First-principles data

Crystal  Case  Theory  Force on the SiCl group directed back towards the surface at 112.3 fs [eV/Å]  Force on the SiCl group directed back towards the surface at 146.8 fs [eV/Å]
Cl-modified (100) Si (2×1 reconstruction, starting termination of 1 OH + 1 H per dimer, OH on one side of the row only, 0.8 Cl-for-OH substitutions per nm²)  recoil ejection of SiCl from the surface, kick along the outward normal to the group SiCl as a whole, which has 3 Si-Si bonds to the surface and whose Si lies 2.10 Å below the highest atom, 1.18 nm² cell at 0 K, one trajectory after a recoil of 10.16 eV  r2SCAN molecular dynamics  0.80  0.30